First-principles data

a Pca2_1 HfO2 (111) slab in vacuum (3 cation layers) (polar axis c, with 4 × (O replaced by 2 F) on each face per 45 Å² cell, faces named by its polarization as cut) was studied in HSE06 on r2SCAN+rVV10 geometries (remark: not checked against measurements; the film left that phase as it relaxed, and what it became depends on the search; the k-mesh can miss a band edge), where its ionization energy at the positive polar face equals 9.97 eV, its IP on the negative side of the polarization equals 9.51 eV, its EA (positive polar face) equals 3.81 eV, its electron affinity of the negative polar surface equals 3.35 eV and its calculated energy band gap (counting any surface states) equals 6.16 eV.
Within r2SCAN+rVV10, a Pca2_1 ZrO2 (111) slab in vacuum (5 cation layers) (polar axis c, with 1 × (O replaced by N on the positive face and O replaced by F on the negative face) per 46 Å² cell) (remark: not checked against measurements; the k-mesh can miss a band edge) is found to have an ionization energy at the positive polar face of 6.68 eV, an IP on the negative side of the polarization of 6.99 eV, an EA (positive polar face) of 2.51 eV, an electron affinity of the negative polar surface of 2.82 eV and a calculated energy band gap (counting any surface states) of 4.17 eV.
Within HSE06 on r2SCAN+rVV10 geometries, a free-standing (011) film of 8 cation layers cut from monoclinic (P21/c) Hf0.5Zr0.5O2 (Hf and Zr in alternate planes, with 1 × (O replaced by NH) on each face per 38 Å² cell) (remark: this method missed its lab check; sensitive to the arrangement of H; the k-mesh can miss a band edge) is found to have a bulk-based ionization potential (IP) of the surface with higher E_vac of 7.03 eV and an ionisation energy I from bulk Ev at the face with lower E_vac of 6.98 eV.
Within one-shot HSE06 on r2SCAN+rVV10 orbitals and geometries, an unsupported (11-20) nanosheet of 7 cation layers taken from the wurtzite polymorph of GaN (P6_3mc) (bare) (remark: this method missed its lab check; the k-mesh can miss a band edge) is found to have an ionization energy from the bulk VBM averaged over both surfaces of 6.67 eV.